Computed values

Bi₂TeSe₂ (Cm, monoclinic) was studied in LDA, where its energy of mixing from Bi2Te3 and Bi2Se3 in the R3m structure equals -4.259 meV/atom.